First-principles data

Nb2Rh2GaSb (space group I-42d), (101) surface, ending in half a plane of Rh over NbSb, Rh and NbGa | r2SCAN | specific surface energy 2.10 J m⁻²
(100)-oriented SrBr2 surface (space group Pnma), Br-terminated, with Br and Sr beneath | r²SCAN+rVV10 | specific surface energy 0.22 J m⁻²